Computed values

Crystal  System  Functional  Remark  pre-reaction adsorption energy, negative when bound [eV]  ΔE_rxn from the separated reactants to the separated products [eV]  Reaction energy from separated reactants to adsorbed products, before desorption [eV]  Energy required to desorb the gaseous product [eV]
germanium (100)-(2×1) surface, dimer dangling bonds each saturated by one H  reaction Ge-H* + Sn(NMe2)4 → Ge-Sn(NMe2)3* + HNMe2 (ligand exchange on a hydrogen-ended surface), 1.28 nm² supercell  r2SCAN+rVV10  not checked against measurements  -0.72  -1.37  -1.67  0.30